{"compound": "NaLiGa2Si4O12", "space_group": "C2", "method": "r2SCAN+rVV10", "bulk modulus K [GPa]": 130}
{"compound": "Bi₂AsS₂", "space_group": "C2/m, #12", "method": "r2SCAN+rVV10", "bulk modulus K [GPa]": 38}
{"compound": "K₄P₃", "space_group": "Cmcm, #63", "method": "r2SCAN meta-GGA", "bulk modulus K [GPa]": 19}
{"compound": "V₄Ru₅Zn", "space_group": "R3̄m, #166", "method": "r2SCAN meta-GGA", "bulk modulus K [GPa]": 254}